Computed values

Crystal  Space group  Method  Remark  Result
Ba$_{2}$YO$_{4}$  I4/mmm  SevenNet-0 (machine-learned potential)  -  elastic modulus C$_{44}$ 33.79 GPa; Voigt-Reuss-Hill Poisson ratio ν$_{VRH}$ 0.288; longitudinal wave speed c$_{L}$ in a polycrystal 5.046 km s⁻¹; transverse elastic wave velocity in the polycrystal 2.753 km s⁻¹; θ$_{D}$ from elastic constants 342.4 K
MoCu$_{3}$Al$_{2}$  P4/mmm  PET-OMat-S (machine-learned potential)  -  elastic modulus C$_{44}$ 104.6 GPa; Voigt-Reuss-Hill Poisson ratio ν$_{VRH}$ 0.359; longitudinal wave speed c$_{L}$ in a polycrystal 5.394 km s⁻¹; transverse elastic wave velocity in the polycrystal 2.528 km s⁻¹; θ$_{D}$ from elastic constants 357.8 K
Ca2BiIO6  R3  SevenNet-0 (machine-learned potential)  -  elastic modulus C$_{44}$ 27.08 GPa; Voigt-Reuss-Hill Poisson ratio ν$_{VRH}$ 0.303; longitudinal wave speed c$_{L}$ in a polycrystal 4.261 km s⁻¹; transverse elastic wave velocity in the polycrystal 2.266 km s⁻¹; θ$_{D}$ from elastic constants 297.7 K
MgAuAgIn  F-43m  PBEsol  -  elastic modulus C$_{44}$ 51.62 GPa; isotropically averaged Drude plasma energy 7.653 eV; bulk resistivity × MFP, directional mean 11.30 10⁻¹⁶ Ω m²; Voigt-Reuss-Hill Poisson ratio ν$_{VRH}$ 0.397
ScHf$_{2}$Rh$_{3}$  P4/mmm  PET-OMAD-S (machine-learned potential)  doubtful: it relaxed to a cell whose proportions differ from the given one's by over 8%  elastic modulus C$_{44}$ 58.46 GPa; Voigt-Reuss-Hill Poisson ratio ν$_{VRH}$ 0.414
VRuGe  P$\bar{6}$m2  PET-MAD-S 1.6 (machine-learned potential)  -  elastic modulus C$_{44}$ 19.56 GPa; Voigt-Reuss-Hill Poisson ratio ν$_{VRH}$ 0.390; longitudinal wave speed c$_{L}$ in a polycrystal 5.378 km s⁻¹; transverse elastic wave velocity in the polycrystal 2.286 km s⁻¹; θ$_{D}$ from elastic constants 319.6 K
Cd2HgZn3Se6  P3m1  Stillinger-Weber (force field)  -  elastic modulus C$_{44}$ 21.61 GPa; Voigt-Reuss-Hill Poisson ratio ν$_{VRH}$ 0.302; longitudinal wave speed c$_{L}$ in a polycrystal 3.992 km s⁻¹; transverse elastic wave velocity in the polycrystal 2.125 km s⁻¹; θ$_{D}$ from elastic constants 241.3 K
Sn$_{2}$GeSi$_{9}$  P3m1  GFN1-xTB (tight binding)  -  elastic modulus C$_{44}$ 24.79 GPa; Voigt-Reuss-Hill Poisson ratio ν$_{VRH}$ 0.310; Vickers hardness H$_{V}$ from an empirical formula 4.968 GPa; longitudinal wave speed c$_{L}$ in a polycrystal 6.007 km s⁻¹; transverse elastic wave velocity in the polycrystal 3.152 km s⁻¹; θ$_{D}$ from elastic constants 366.3 K